| formula | symmetry | case | theory | remark | result |
|---|---|---|---|---|---|
| ScAl7N8 | Cm | interstitial P, an ordered alloy | HSE06 | a lower state may be missing; the host's gap may be too narrow; this method missed its lab check | acceptor level (0/−) above Ev 3.55 eV; acceptor level (0/−) below Ec 1.83 eV |
| monoclinic gallia | - | Sb on the Ga site, octahedral Ga site, charge +2, no free-carrier scattering, 1e20 defects/cm³, averaged over directions | PBEsol (partly with r2SCAN force constants) + T-matrix and Boltzmann transport | the same calculation in r2SCAN missed its lab check on dopants that give free carriers; the defect's scattering is probably a little low | phonon thermal conductivity at 300 K with defect-induced force-constant changes but no mass difference 15.8 W/(m·K) |
| Au adatom on free-standing graphene with a divacancy having 4 edge C atoms substituted by N | - | where it lands | r2SCAN+rVV10 | this method missed its lab check | distance of the atom from the monolayer mid-plane 0.00 Å |
| aqueous conversion of [Ru(C6H6O7)(H2O)4]⁺ (octahedral, doublet, ligand bound by 1 alcohol O and 1 carboxyl O, protonated at carboxyl O ×2) to [Ru(C6H6O7)(H2O)3]⁺ (octahedral, doublet, ligand bound by 1 alcohol O and 2 carboxyl O, protonated at carboxyl O ×2) | - | balanced by liquid water; ligand, in any protonation state: citrate | LC-ωPBE-D3(BJ)/SMD//B3LYP-D4 with no outer waters | not checked against measurements | standard Gibbs free energy change at 25 °C -15.1 kJ/mol |
| Ru2Si | Pnma | randomly placed Ru vacancies, 6.2 per 100 lattice sites, or 9% of the Ru sites | PBEsol | - | g(EF), electronic density of states per atom at the Fermi level 0.82 states/(eV atom) |
| tetragonal magnesium difluoride | - | Cu interstitial defect, in the growth that favours it most, with chemical potentials relative to the elements of 0 eV for Cu | r2SCAN with HSE06 band edges | a lower state may be missing; an unsure finite-size correction; not checked against measurements | defect formation energy of the +3 charge state for EF at the valence band edge -5.17 eV; defect formation energy of the +2 charge state for EF at the valence band edge -4.88 eV |
| Cl-covered GaAs(110) at a coverage of 11.8 Cl atoms/nm², starting from the clean surface | - | removal of one surface atom as GaCl3(g), 1.35 nm² cell | HSE06//r2SCAN+rVV10 | not checked against measurements; a rebuilt layer, which a real surface needn't reach; an upper bound | energy required for removal at the least strongly held site found, any ligands being taken from the surface -0.02 eV |
| neutral complex [RuO3(OH)(H2O)] in water | - | trigonal bipyramidal, doublet | ωB97M-V/SMD//B3LYP-D4 with no outer waters | - | intrinsic atomic orbital partial charge on ruthenium 1.92 e; mean intrinsic atomic orbital (IAO) charge per oxo group -0.56 e; IAO fragment charge of coordinated H2O 0.14 e; IAO charge on the hydroxide ligand -0.36 e; IAO charge on the most positive H 0.436 e; spin density condensed to the ruthenium atom 0.34 |
| Cl scission step SiCl2OC(CH3)(CHC(CH3)(O))* → SiClOC(CH3)(CHC(CH3)(O))* + Cl* on the Co/Si termination of CoSi(100) | - | - | harmonic transition-state theory on rev-vdW-DF2 | this method missed its lab check on barriers | log10(kf/s⁻¹) at 200 °C 9.3; log10(kf/s⁻¹) at 300 °C 9.9; log10(kf/s⁻¹) at 400 °C 10.3; log10(k_rev/s⁻¹) at 300 °C, per site at unit coverages 11.7 |
| one F atom replacing one O atom in amorphous In-Ga-Zn oxide (In:Ga:Zn atomic ratio 5:1:3) | - | at an O site originally bonded to Zn at 1.99 Å, In at 2.05 Å, In at 2.09 Å | HISS | a learned potential made the glass; not checked against measurements; one site in one model | reaction energy for filling the oxygen vacancy with ½F2 (charge state 0 → +1, Fermi level at the CBM, negative if favorable) -4.47 eV; reaction energy for filling the oxygen vacancy with ½F2 (charge state +2 → +1, Fermi level at the CBM, negative if favorable) -5.31 eV |
| Ge(100)-(2×1) with one H on each dimer atom and adsorbed NH3 | - | coverage 0.78 per nm², intact | rev-vdW-DF2//r2SCAN+rVV10 | not checked against measurements | adsorption energy, defined as E(adsorbate/surface) − E(surface) − E(free adsorbate) -0.23 eV |
| InGaZnO4 (amorphous, low density, 5.24 g/cm³) | - | Zn atom (bonded to 5 O; 3.54 Å from the defect) at an O vacancy holding two H (charge 0; as two H on metals; the missing O was bonded to 2 Ga and 2 Zn; nearest metals Ga at 1.8 Å, Zn at 2.1 Å, Ga at 2.7 Å, Zn at 2.7 Å and Zn at 3.6 Å) | HSE06 on r2SCAN geometries | such values missed their lab check; a learned potential made the glass; includes a lasting rearrangement of the glass | ⁶⁷Zn quadrupole coupling C_Q (eQV_zz/h) 20.3 MHz |